DFT results

Formula; Space group; System; Method; Volume [Å³/atom]
Hf3 Pt1 Sb2 Zr3; P-62m; -; r2SCAN meta-GGA; 22
Ba2NbIrO6; Fm-3m; -; BLYP; 14
ordered RuSi0.75Ge0.25; R3; under uniaxial strain of +2.4% in the [1-100] direction; r2SCAN meta-GGA; 13
Ni1 Pt3 Si4 Sr2; P-4m2; -; r2SCAN+rVV10; 18
PtCo3Ag3Cu; P-4m2; -; PET-OMat-S (machine-learned potential); 14
Al1 Nb1 W2; P4/mmm; P4/mmm ordered phase, 33% dissimilar pairs; r2SCAN+SOC; 16
Ga1 In7 Se5 Te3; P3m1; pressure: 1.5 GPa; PET-MAD-S 1.6+D3(BJ) (machine-learned potential); 30
As5 B1 Ga2 In2; R3m; biaxially strained by -1.5% in the (0001) plane; r2SCAN meta-GGA; 23
Hf2ZrTiN4; C2/m; +1% uniaxial strain along [100]; DFT (PBEsol); 11
ordered Ba0.5Sr0.5Cl2; P4/mmm; -; AM05; 31
Ba4SO3; P-43m; -; MACE-MPA-0 (machine-learned potential); 30
Co1 Ni5; C2/m; -; PET-OMat-S (machine-learned potential); 11